Calculated properties

When orthorhombic Ga3RuScY2Ge2 (Amm2, no. 38) is calculated with r2SCAN, the median phonon energy weighted by contribution to the resistivity at 77 K is 16 meV.

We ran r2SCAN on tetragonal AlFe3Si2 (P4/mmm, no. 123) and found that its median phonon energy weighted by contribution to the resistivity at 77 K is 28 meV.

When hexagonal NiHf6Sb2 (P-62m, no. 189) is calculated with r2SCAN, the median phonon energy weighted by contribution to the resistivity at 77 K is 11 meV.

When tetragonal InNb8 (I4/mmm, no. 139) is calculated with r2SCAN, the median phonon energy weighted by contribution to the resistivity at 77 K is 13 meV.

When orthorhombic ZrAs2 (Pnma, no. 62) is calculated with r2SCAN, the median phonon energy weighted by contribution to the resistivity at 77 K is 18 meV.

We ran r2SCAN on SmNi2As2 (P4/nmm) and found that its median phonon energy weighted by contribution to the resistivity at 77 K is 9.2 meV.

When cubic IrBaP (P2_13, no. 198) is calculated with r2SCAN, the median phonon energy weighted by contribution to the resistivity at 77 K is 11 meV.

We ran r2SCAN on tetragonal Sn2Sr2AsP (P4mm, no. 99) and found that its median phonon energy weighted by contribution to the resistivity at 77 K is 7.3 meV.

We ran r2SCAN on α-Nb2C (Pnma, no. 62) and found that its median phonon energy weighted by contribution to the resistivity at 77 K is 21 meV.

When orthorhombic Zr2S (Pnnm, no. 58) is calculated with PBEsol, the median phonon energy weighted by contribution to the resistivity at 77 K is 17 meV.

When AlWB MAB phase is calculated with r2SCAN, the median phonon energy weighted by contribution to the resistivity at 77 K is 17 meV.

We ran r2SCAN on tetragonal Ag4Sc (I4/m, no. 87) and found that its median phonon energy weighted by contribution to the resistivity at 77 K is 12 meV.

We ran r2SCAN on Hf2ZrN2 (R-3m) and found that its median phonon energy weighted by contribution to the resistivity at 77 K is 16 meV.

When rhombohedral GaZr2C (R-3m, no. 166) is calculated with r2SCAN, the median phonon energy weighted by contribution to the resistivity at 77 K is 8.7 meV.

When tetragonal CuPdSrGe2 (I-4m2, no. 119) is calculated with r2SCAN, the median phonon energy weighted by contribution to the resistivity at 77 K is 7.8 meV.